Simulation summary

DFT (r2SCAN) gives the (010) surface of Ag3O4 (space group P21/c) (ending in O over Ag and O) a perpendicular relaxation of the outermost oxygen atoms away from the slab's central plane of -0.15 Å.
r2SCAN+rVV10 predicts that Y2BiSb (10-11) (space group R-3m, #166) (outermost layer half a plane of Bi, subsurface Y) has a perpendicular relaxation of the outermost bismuth atoms away from the slab's central plane of 0.11 Å.
DFT (r2SCAN) gives BaSr2O3 (0 0 1) (space group Immm, #71) (outermost layer half a plane of BaO, subsurface Sr) a perpendicular relaxation of the outermost barium atoms away from the slab's central plane of -0.11 Å and a perpendicular relaxation of the outermost oxygen atoms away from the slab's central plane of -0.34 Å.
r2SCAN+U+rVV10 predicts that the (1 2 1) surface of Bi2CoO3(SO4) (space group Pbcm, #57) (outermost layer O, subsurface Co (out of CoO), O (out of CoO) and BiO) has a perpendicular relaxation of the outermost oxygen atoms away from the slab's central plane of 0.02 Å.
DFT (r2SCAN) predicts that the (100) surface of YCuO3 (space group Pnma) (ending in 2 O over Y) has a perpendicular relaxation of the outermost oxygen atoms away from the slab's central plane of -0.12 Å.
DFT (r2SCAN) predicts that Ba3Lu2O6 (1 0 3) (space group I4/mmm, #139) (outermost layer Ba, subsurface 2 O) has a perpendicular relaxation of the outermost barium atoms away from the slab's central plane of -0.39 Å.
r2SCAN+rVV10 gives Cd3TeSe2 (1 0 0) (space group Fdd2, #43) (outermost layer Cd, subsurface CdTeSe2) a perpendicular relaxation of the outermost cadmium atoms away from the slab's central plane of -0.57 Å.
r2SCAN+U predicts that the (110) surface of MnSb2O4 (space group P42/mbc) (ending in O over Sb and O) has a perpendicular relaxation of the outermost oxygen atoms away from the slab's central plane of -0.01 Å.
r2SCAN+U predicts that HoFeO3 perovskite (0 0 1) (outermost layer 2 O, subsurface O) has a perpendicular relaxation of the outermost oxygen atoms away from the slab's central plane of -0.20 Å.
DFT (r2SCAN) predicts that Ca3Tl (1 1 1) (space group Fm-3m, #225) (outermost layer half a plane of Ca, subsurface Ca and Tl) has a perpendicular relaxation of the outermost calcium atoms away from the slab's central plane of 0.77 Å.
DFT (r2SCAN) predicts that the (100) surface of Ti5Si4 (space group Pnma) (ending in Si over Ti3Si2) has a perpendicular relaxation of the outermost silicon atoms away from the slab's central plane of 0.03 Å.
DFT (r2SCAN) predicts that the (100) surface of CaLa2O4 (space group Pnma) (ending in half a plane of Ca over O) has a perpendicular relaxation of the outermost calcium atoms away from the slab's central plane of -0.23 Å.
DFT (r2SCAN) gives Ca2ScTaN4 (3 1 -1) (space group P2/m, #10) (outermost layer Ca2ScTaN4, subsurface Ca2ScTaN4) a perpendicular relaxation of the outermost scandium atoms away from the slab's central plane of -0.14 Å, a perpendicular relaxation of the outermost tantalum atoms away from the slab's central plane of -0.35 Å and a perpendicular relaxation of the outermost calcium atoms away from the slab's central plane of 0.24 Å.
DFT (r2SCAN) gives scheelite GdNbO4 (0 0 1) (outermost layer 2 O, subsurface GdNb) a perpendicular relaxation of the outermost oxygen atoms away from the slab's central plane of -0.09 Å.
DFT (r2SCAN) predicts that Ba2Ir3O10 (1 0 0) (space group C2/m, #12) (outermost layer half a plane of O, subsurface O) has a perpendicular relaxation of the outermost oxygen atoms away from the slab's central plane of -0.20 Å.
DFT (r2SCAN) predicts that La2Y3Pd2 (0 0 1) (space group C2/m, #12) (outermost layer Y, subsurface Pd) has a perpendicular relaxation of the outermost yttrium atoms away from the slab's central plane of -0.28 Å.